Calculated properties

compound; method; remark; thermochemical reaction threshold ΔE(0 K) [eV]
gas-phase dissociative ionization e⁻ + BMe(OH) → B(OH)⁺ + CH3 + 2 e⁻; B2GP-PLYP-D3(BJ)//ωB97X-D3(BJ); not checked against measurements; 11.93
gas-phase dissociative electron attachment e⁻ + GeH3(NHtBu) → GeH2(NHtBu)⁻ + H; B2GP-PLYP-D3(BJ)//ωB97X-D3(BJ); not checked against measurements; 1.92